According to hybrid DFT (HSE06), magnesium substituting for copper (Mg_Cu) in KCuS (Pnma, #62) has a transition level ε(+1/0) measured from the VBM of 1.95 eV and a transition level ε(+1/0) measured down from the CBM of 0.99 eV.
According to hybrid DFT (HSE06), a tungsten antisite on the selenium site (W_Se) in 2H-tungsten diselenide has a transition level ε(+2/+1) measured from the VBM of 0.07 eV, a transition level ε(+2/+1) measured down from the CBM of 1.45 eV, a transition level ε(+1/0) measured from the VBM of 0.67 eV, a transition level ε(+1/0) measured down from the CBM of 0.86 eV, a transition level ε(0/-1) measured from the VBM of 1.10 eV and a transition level ε(0/-1) measured down from the CBM of 0.43 eV.
According to r2SCAN+rVV10 with HSE06 band edges, a mercury vacancy (V_Hg) in Hg2ZnSe3 (Cc, #9) (site 4a at 0 0.08 0) (remark: further charges may be stable) has a transition level ε(+2/0) measured from the VBM of 0.02 eV, a transition level ε(+2/0) measured down from the CBM of 0.56 eV, a transition level ε(0/-2) measured from the VBM of 0.27 eV and a transition level ε(0/-2) measured down from the CBM of 0.31 eV.
At the r2SCAN+rVV10 with HSE06 band edges level, Te vacancy in Cu2MgSiTe3S (Cm) (site 2a at 0.63 0 0.2) (remark: further charges may be stable) shows a transition level ε(+2/0) measured from the VBM of 0.21 eV and a transition level ε(+2/0) measured down from the CBM of 1.51 eV.
According to r2SCAN+rVV10 with HSE06 band edges, interstitial tellurium (Te_i) in TlLuTe2 (R-3m, #166) has a transition level ε(0/-1) measured from the VBM of 0.59 eV, a transition level ε(0/-1) measured down from the CBM of 0.37 eV, a transition level ε(-1/-2) measured from the VBM of 0.67 eV and a transition level ε(-1/-2) measured down from the CBM of 0.29 eV.
At the r2SCAN with HSE06 band edges level, Ta vacancy in Zn2TaN3 (Cmc21) (remark: further charges may be stable) shows a transition level ε(-3/-4) measured from the VBM of 3.44 eV and a transition level ε(-3/-4) measured down from the CBM of 0.06 eV.
At the r2SCAN with HSE06 band edges level, Ba on Hf's site in Ba2HfO4 (I4/mmm) (remark: further charges may be stable) shows a transition level ε(-1/-2) measured from the VBM of 1.78 eV and a transition level ε(-1/-2) measured down from the CBM of 3.08 eV.
According to hybrid DFT (HSE06), terbium substituting for neodymium (Tb_Nd) in NdEr3S6 (P21/m, #11) (remark: 4f levels left out) has a transition level ε(+2/0) measured from the VBM of 0.10 eV and a transition level ε(+2/0) measured down from the CBM of 1.70 eV.
According to r2SCAN with HSE06 band edges, lithium substituting for calcium (Li_Ca) in calcium titanium silicate (CaTiSiO5) (C2/c, #15) has a transition level ε(0/-1) measured from the VBM of 1.14 eV and a transition level ε(0/-1) measured down from the CBM of 3.55 eV.
According to DD-RSH-CAM, fluorine substituting for oxygen (F_O) in Ca2TiSnSi2O10 (P-1, #2) (site 2i at 0.27 0.39 0.6) (remark: further charges may be stable) has a transition level ε(+1/0) measured from the VBM of 4.86 eV and a transition level ε(+1/0) measured down from the CBM of 2.23 eV.
At the hybrid DFT (HSE06) level, a scandium vacancy (V_Sc) in BaPr2Sc2O7 (P42/mnm, #136) (remark: further charges may be stable; 4f levels left out) shows a transition level ε(-1/-3) measured from the VBM of 1.36 eV and a transition level ε(-1/-3) measured down from the CBM of 3.82 eV.
At the r2SCAN with HSE06 band edges level, aluminum substituting for magnesium (Al_Mg) in Li2MgSi (P-43m, #215) (site 3c at 0 0.5 0.5) shows a transition level ε(+1/0) measured from the VBM of 0.48 eV and a transition level ε(+1/0) measured down from the CBM of 0.02 eV.
According to hybrid DFT (HSE06), interstitial H in BaZnP2O7 (P-1) has a transition level ε(+1/-1) measured from the VBM of 4.53 eV and a transition level ε(+1/-1) measured down from the CBM of 1.98 eV.
At the r2SCAN+rVV10 with HSE06 band edges level, As on Al's site in Ba3Al3As5 (R-3c) (site 36f at 0.03 0.48 0.05) shows a transition level ε(-1/-2) measured from the VBM of 1.31 eV and a transition level ε(-1/-2) measured down from the CBM of 0.64 eV.
At the hybrid DFT (HSE06) level, beryllium substituting for boron (Be_B) in CuBS2 (I-42d, #122) shows a transition level ε(0/-1) measured from the VBM of 0.13 eV and a transition level ε(0/-1) measured down from the CBM of 2.64 eV.
At the hybrid DFT (HSE06) level, antimony substituting for germanium (Sb_Ge) in Hg2GeO4 (Fddd, #70) shows a transition level ε(+1/0) measured from the VBM of 2.24 eV and a transition level ε(+1/0) measured down from the CBM of 0.04 eV.
At the hybrid DFT (HSE06) level, F on O's site in ZnAlON (Pmc21) shows a transition level ε(+1/0) measured from the VBM of 3.40 eV and a transition level ε(+1/0) measured down from the CBM of 0.05 eV.
According to r2SCAN+rVV10 with HSE06 band edges, Cs vacancy in Cs2Te3 (Cmc21) (site 4a at 0 0.08 0) has a transition level ε(+1/0) measured from the VBM of 0.22 eV, a transition level ε(+1/0) measured down from the CBM of 0.95 eV, a transition level ε(0/-1) measured from the VBM of 0.41 eV and a transition level ε(0/-1) measured down from the CBM of 0.75 eV.
According to hybrid DFT (HSE06), fluorine substituting for selenium (F_Se) in CuP2Se (Pbca, #61) has a transition level ε(+1/-1) measured from the VBM of 0.58 eV and a transition level ε(+1/-1) measured down from the CBM of 0.88 eV.
At the r2SCAN with HSE06 band edges level, a calcium vacancy (V_Ca) in dicalcium germanide (Ca2Ge) (Pnma, #62) (site 4c at 0.02 0.25 0.18) shows a transition level ε(0/-1) measured from the VBM of 0.01 eV, a transition level ε(0/-1) measured down from the CBM of 0.73 eV, a transition level ε(-1/-2) measured from the VBM of 0.04 eV and a transition level ε(-1/-2) measured down from the CBM of 0.70 eV.
According to r2SCAN with HSE06 band edges, N vacancy in LiSi2N3 (Cmc21) (site 4a at 0 0.23 0.57) (remark: further charges may be stable) has a transition level ε(-1/-2) measured from the VBM of 5.53 eV, a transition level ε(-1/-2) measured down from the CBM of 0.98 eV, a transition level ε(-2/-3) measured from the VBM of 5.70 eV and a transition level ε(-2/-3) measured down from the CBM of 0.81 eV.
According to r2SCAN with HSE06 band edges, a cadmium vacancy (V_Cd) in CdGa4As4Se (R3m, #160) (remark: further charges may be stable) has a transition level ε(-1/-2) measured from the VBM of 0.46 eV and a transition level ε(-1/-2) measured down from the CBM of 0.65 eV.
At the hybrid DFT (HSE06) level, Al on Mg's site in SrMgB2O5 (P21/c) shows a transition level ε(+1/-1) measured from the VBM of 5.40 eV and a transition level ε(+1/-1) measured down from the CBM of 1.22 eV.
At the r2SCAN with HSE06 band edges level, Sr on Zr's site in Sr2Zr7O16 (R-3) (site 18f at 0.0 0.37 0.89) (remark: further charges may be stable) shows a transition level ε(-1/-2) measured from the VBM of 1.21 eV and a transition level ε(-1/-2) measured down from the CBM of 4.46 eV.